Calculated properties

Q: What does RPBE//rev-vdW-DF2 give for the reaction Mo(CO)2(NO)* → Mo(CO)2* + NO* on Mo(110) (remark: this method puts whole depositions too far uphill)?
A: The ΔrE for separately adsorbed species is 0.01 eV.

Task: estimate the RPBE//r2SCAN+rVV10 result for the reaction Co(C5H5)(CO)* → Co(C5H5)* + CO* (further dissociation; following CoCp(CO)2 → Co(C5H5)(CO)* + CO*; the grafted Co is bonded to three Ru of the surface) on Ru(0001) clean surface (A = 1.01 nm² per surface cell) (remark: not checked against measurements; a structure isn't fully relaxed).
Answer: ΔE to the best-site product found -0.17 eV